1. NiO (nickel oxide), free-standing 2D crystal, in the unit cell of SnO: DFT (PBE) density of states within about 0.2 eV of the Fermi energy 0.953 states/eV per atom